Formula; System; Theory; Remark; ¹¹⁵In nuclear quadrupole coupling constant (C_Q) [MHz]; EFG asymmetry parameter η
amorphous InGaZnO4 (a-InGaZnO4); "In atom (with a share of the trapped electrons; neighbours O at 2.08, 2.21, 2.29 and 2.58 Å; nearest metal Ga at 2.59 Å; 3.55 Å from the defect) at interstitial H (charge -1; as a hydroxyl; nearest metals Zn at 2.4 Å, Zn at 2.5 Å, Ga at 2.5 Å, Ga at 2.5 Å and In at 2.8 Å)"; LAK on r²SCAN geometries; "such values missed their lab check, which had only other elements; a learned potential made the glass; metals trap two of the electrons, and in HSE06 such forms are almost never as stable as charge +1"; -488; 0.57